Calculated properties

Compound  Space group  Method  Result
PbCu2O3  Cmmm  HSE06 hybrid DFT  average volume per atom 13.7 Å^3/atom
Sr2Cd2SiGe  P4mm  r2SCAN meta-GGA  N(E) within ~0.2 eV of EF 0.182 states/eV per atom